First-principles data

- gaseous bis(acetylacetonato)zinc (Zn(acac)2), O atom (bonded to C and Zn; one of 4 alike), isolated-molecule calculation: r²SCAN+rVV10 bond length O-C 1.27 Å, bond length O-Zn 1.93 Å
- otherwise H-saturated Si(001)(2×1), reaction Cl* + H* → HCl(g) (recombinative desorption) at neighbouring atoms of two dimers in one row (Si-Cl and Sn-H), surface cell area 2.36 nm²: r²SCAN+rVV10 (remark: the saddle may be that of another motion) zero-point correction to the activation barrier -0.02 eV
- the reaction SiClF* → SiF* + Cl* on Si-terminated TaSi2(10-12): harmonic transition-state theory on optB88-vdW//rev-vdW-DF2 (remark: the same calculation in rev-vdW-DF2 missed its lab check on barriers; the saddle is mainly another motion than the bond's breaking) log10 of the forward rate constant in s⁻¹ (200 °C) 8.4, log10 of the forward rate constant in s⁻¹ (300 °C) 9.0, log10 of the forward rate constant in s⁻¹ (400 °C) 9.5, log10 of the backward rate constant in s⁻¹ (300 °C, per site at unit coverages) 5.5
- borophosphosilicate glass with three B and two P to 14 Si (modelled as Si28B6P4O75), one H2 molecule, at one cell's lowest site, centred 2.75 Å from the nearest atom of the undisturbed glass, closest contact H to O 2.51 Å, at rest: r²SCAN+rVV10 (remark: the glass is a bond-switching model) harmonic wavenumber of the guest with the glass held still (highest mode) 4310 cm-1, harmonic wavenumber of the guest with the glass held still (2nd highest mode) 420 cm-1, harmonic wavenumber of the guest with the glass held still (3rd highest mode) 320 cm-1, harmonic wavenumber of the guest with the glass held still (4th highest mode) 310 cm-1, harmonic wavenumber of the guest with the glass held still (5th highest mode) 170 cm-1
- the gas-phase reaction Al(CH3CH(CH2)CH3)2(acac) → Al(CH3C(O)CHC(CH2)O)(CH3CH(CH2)CH3) + CH3CH(CH3)CH3, acac: acetylacetonate: ωB97M(2)//PBE0-D3(BJ) (remark: the same calculation in ωB97M-V missed its lab check on main-group barriers) activation enthalpy at 298 K (one step) 225.1 kJ/mol
- clean Rh(111), Cl atom (bonded to 3 Rh of the surface; one of 2 alike) of the adsorbed product of the step MoO2Cl* → MoO2* + Cl* (earlier: MoO2Cl2 dissociates at its bond to Cl), coverage 1.01 × 10¹⁴ cm⁻²: r²SCAN ΔSCF on r²SCAN+rVV10 geometries (remark: not checked against measurements; the product may have lower forms) core-level Cl 2p3/2 binding-energy shift (relative to Cl bonded to Mo in gaseous MoO2Cl2, after adding the adsorbate-free surface's work function) -2.88 eV, initial-state part of the Cl 2p3/2 shift (relative to Cl bonded to Mo in gaseous MoO2Cl2, after adding the adsorbate-free surface's work function) 0.32 eV, final-state (screening) part of the Cl 2p3/2 shift (relative to Cl bonded to Mo in gaseous MoO2Cl2, after adding the adsorbate-free surface's work function) -3.20 eV
- monoclinic (P21/c) ZrO2 with Ge on 3.12% of the cation sites, stress-free, one quasi-random Zr31GeO64 cell: HSE06 mean static permittivity (at fixed strain) 19.2, lowest principal static permittivity (at fixed strain) 16.5, middle principal static permittivity (at fixed strain) 19.7, highest principal static permittivity (at fixed strain) 21.5
- InAl7N8 (space group #8), Cr_i, atomically ordered alloy: r2SCAN (remark: a lower state may be missing) unpaired electrons (charge +3) 3, unpaired electrons (charge 0) 0.0, local moment on the Cr atom (charge +3, in its PAW sphere) 2.47 μB
- Ge at the Cu(111)/TiN(111) coincidence interface with N-terminated TiN, 1 solute per 0.66 nm², 4:3 surface unit cell match, twist angle 30°, TiN strain -2.4% and -2.4%: RPBE (remark: not checked against measurements; an idealized interface, with no sites tried inside the TiN) segregation energy from a substitutional site in bulk Cu (negative if bound) (most stable site) 0.05 eV
- clean (2 × 1) Si(001) surface, band of the bend of GeH bonded to Ge and two Si (2 modes per cell) at the reacting site after the step SiH2Cl2(g) → SiHCl2* + H* (at the two atoms of one dimer (bare Ge and bare Ge)), 2.4 nm² supercell: PBEsol (remark: not checked against measurements; the product may have lower forms; rough, from few k-points) infrared intensity (per cell, summed over both in-plane directions) 550 km/mol
- amorphous InGaZnO4 (cooled at 3 K/ps), O atom (bonded to 1 Ga and 3 Zn; to 1 In, 1 Ga and 2 Zn without the defect; 2.13 Å from the defect) at interstitial H (charge -1; as a hydroxyl; nearest metals Zn at 2.3 Å, Zn at 2.5 Å, In at 2.6 Å, In at 2.6 Å and Ga at 3.0 Å): LAK on r²SCAN geometries (remark: such values missed their lab check; a learned potential made the glass; it may ionize in a larger cell; metals trap two of the electrons, and in HSE06 such forms are almost never as stable as charge +1) quadrupole coupling C_Q of ¹⁷O 1.57 MHz
- gaseous SbCl2(NHMe): PBE0-D3(BJ) shortest Sb-Cl distance (centre to ligand) 2.346 Å, longest Sb-Cl distance (centre to ligand) 2.369 Å, Sb-N distance (centre to ligand) 1.988 Å, intrinsic atomic orbital charge on the central Sb 1.09 e, Bader charge on the central Sb 1.61 e
- pseudomorphic Os on Ni(111): r²SCAN+rVV10 biaxial misfit strain (positive if stretched) (against its own hcp (0001)) -10.3 %
- 4H-SiC (space group P63mc), Cl on C's site next to a vacancy of C, on the hexagonal site of C and the hexagonal site of C, net spin 1 μB at charge +2 and 0 μB at charge +1, in a metastable form at charge +2: DD-r²SCAN + one-dimensional multiphonon theory with HSE06 coupling (remark: such values missed their lab check badly, and real capture can be far faster) direct multiphonon capture cross-section at 300 K (hole capture at charge +1) 4.5e-21 cm²
- C (space group Fd-3m), Ge on C's site next to O on C's site, charge 0: r2SCAN (remark: such values missed their lab check) initial-state C 1s binding-energy shift from the perfect crystal (mean over 2 atoms 3.0 Å from the defect's centre, the lower in value of 2 sorts there) -0.21 eV, initial-state C 1s binding-energy shift from the perfect crystal (mean over 3 atoms 3.0 Å from the defect's centre, the higher in value of 2 sorts there) 0.18 eV, initial-state C 1s binding-energy shift from the perfect crystal (one atom 3.4 Å from the defect's centre) 0.24 eV
- gas-phase reaction Al(EtCp)(CH3)2 → Al(CH3)3 + cyclo[C(CH2)CHCHCHCH]: transition-state theory on ωB97M-V//PBE0-D3(BJ) with Lindemann falloff (remark: this method missed its lab check on main-group rates; a bond opens before this saddle, over an unknown barrier) log10 of an upper bound on the rate constant in s⁻¹ (300 °C, in 100 Pa of N2) -5.7
- aqueous [Ru(C2H4NO2)(H2O)4]⁺, octahedral, singlet, ligand bound by 1 amine N and 1 carboxyl O; ligand, in any protonation state: glycinate: B3LYP-D4/C-PCM with no outer waters highest harmonic wavenumber 3814 cm-1
- non-crystalline SiO2 with 4.1 surface OH per nm², reaction O-H* + O-Hf(OMe)3* → (O)2Hf(OMe)2* + MeOH (later ligand exchange; following O-H* + Hf(OMe)4 → O-Hf(OMe)3* + MeOH; the grafted Hf is bonded to one O and two OH of the surface), surface cell area 1.45 nm²: RPBE//r²SCAN+rVV10 (remark: not checked against measurements; one patch of a glass that a learned potential made) reaction energy (to the separated products) 0.29 eV, reaction energy (to the adsorbed products, before desorption) 0.13 eV, desorption energy of the gaseous product 0.16 eV
- Li adatom on a free-standing 1H-MoS2 monolayer with a single top-side S vacancy, biaxially stretched by 4%: r²SCAN+rVV10 (remark: this method missed its lab check) binding energy (at its deepest site, against the free atom, positive if bound) 3.09 eV, energy relative to the free atom (at the transition state for passing through) 0.39 eV, energy relative to bulk Li (at its deepest site) -1.47 eV, energy relative to bulk Li (at the transition state for passing through) 2.01 eV, energy relative to an adatom on the pristine sheet (at its deepest site) -0.56 eV, energy relative to an adatom on the pristine sheet (at the transition state for passing through) 2.92 eV
- vacancy-compensated Ba-doped Pca2₁ Hf0.5Zr0.5O2, Ba on 3.12% of cation sites and vacancies on 1.56% of O sites, (001) film, +3% biaxial strain, Zr16Hf15BaO63 SQS cell, single domain, axis 1 = long axis, axis 3 ∥ P (fluorite reference): LDA (remark: not checked against measurements) elastic constant C44 80 GPa, elastic constant C55 62 GPa, elastic constant C66 91 GPa
- Ag interstitial in a-SiO2, charge state q = +1, electron chemical potential at midgap, average over the cells' most stable sites: r2SCAN (remark: not checked against measurements; a learned potential made the glass) solution energy (against bulk Ag) 1.68 eV, solution energy (against a free Ag atom) -1.20 eV
- CHCNH2 adsorbed on Co(0001): detailed balance with unit sticking on optB88-vdW//rev-vdW-DF2 (remark: the same calculation in rev-vdW-DF2 missed its lab check on binding energies) log10 of the desorption rate constant in s⁻¹ (200 °C) -13.5, log10 of the desorption rate constant in s⁻¹ (300 °C) -8.1, log10 of the desorption rate constant in s⁻¹ (400 °C) -4.4
- V_O–N complex near the a-SiO2/a-InGaZnO4 interface, model 2, 1.2 Å from interface 1 on the amorphous InGaZnO4 side: r2SCAN (remark: one site in one model; a metastable level in HSE06; the glass itself may hold the carrier; the same calculation in HSE06 missed its lab check) transition level above valence band of amorphous InGaZnO4 (+2/+1) 0.16 eV
- gas-phase dissociative ionization e⁻ + SnH2(py) → SnH2⁺ (as loosely held pieces) + pyridine + 2 e⁻, py: pyridine: r²SCAN-D4//ωB97X-D3(BJ) (remark: not checked against measurements) thermochemical threshold energy at 0 K 8.82 eV
- anation of aqueous [TiCl4(H2O)2] by Cl⁻ to give [TiCl5(H2O)]⁻ and H2O: ωB97M-V/SMD//B3LYP-D4 with 12 explicit outer waters plus a DLPNO-CCSD(T) correction found without them (remark: the same calculation in ωB97M-V/SMD missed its lab check; the method's mean absolute error on like measurements is 2.3 log units) log10 of the binding constant at 25 °C -3.1
- gaseous SiBr(NMe2), name: bromo(dimethylamido)silicon: ωB97X-D3(BJ) Si-Br distance 2.274 Å, Si-N distance 1.703 Å, Br-Si-N angle 102 degrees
- non-crystalline HfO2 with 6.7 surface OH groups per square nanometer, reaction [C4H9S]* + MoO2Cl2 → Cl* + [C4H9S]MoO2Cl at a full inhibitor layer of butanethiol (bound by BuSH + OH* → C4H9S* + H2O; 3.3 per nm²), less one molecule per cell,, 1.19 nm² surface unit cell: HSE06-D3(BJ)//r²SCAN+rVV10 (remark: not checked against measurements; from a constrained structure, not a true saddle; one patch of a glass that a learned potential made; the constraint may raise the top) transition-state energy (relative to the separated reactants) -1.03 eV, activation barrier (from the adsorbed state) 0.32 eV
- IrSi (space group Pnma), interstitial Ir: LAK + defect scattering theory (remark: not checked against measurements; the crystal distorts easily, so it may depend on the cell; only the initial slope, as a whole at.% may add far less; may depend on the cell's size; may not be converged with the cell's size) residual resistivity in the dilute limit (averaged over directions) 215 μΩ cm per at.%
- (0001)-oriented α-Al2O3 with its surface hydroxylated to 15.3 bridging OH per nm², Cl atom (in C3H7Cl2Si; bonded to Si; accepting an H bond from O; one of 2 alike) of the adsorbed product of the step O-H* + Si(nPr)Cl3 → O-Si(nPr)Cl2* + HCl, coverage 0.73 × 10¹⁴ cm⁻²: r²SCAN+rVV10 (remark: the product may have lower forms) bond length Cl-Si 2.10 Å, hydrogen-bond length from H to its acceptor (accepted from O) 2.18 Å, height above the adsorbate-free surface's top heavy atom 2.7 Å
- freestanding monolayer h-BN with Pd substituted at the N site: r²SCAN+rVV10 + spin-orbit coupling (remark: the conduction band edge is a weakly bound state; such values missed their lab check) transition level below conduction band (+1/0) 3.41 eV, transition level below conduction band (0/-1) 0.73 eV
- 180° ferroelectric domain wall lying in the (10-10) plane of wurtzite MgTe, zigzag inversion domain boundary of IDB* type, (0001) biaxial strain of -3%: HSE06 on r²SCAN+rVV10 geometries (remark: not checked against measurements; small changes of the gap are unreliable) calculated band gap (of a single domain, on the supercell's k-mesh) 3.27 eV, calculated band gap (with the walls, on the supercell's k-mesh) 3.29 eV, valence band edge relative to a single domain's 0.01 eV, conduction band edge relative to a single domain's 0.03 eV
- the gas-phase dissociative electron attachment e⁻ + IrCl(PF3) → Ir(PF3) + Cl⁻: B2GP-PLYP-D3(BJ)//ωB97X-D3(BJ) (remark: not checked against measurements) thermochemical threshold energy at 0 K -0.29 eV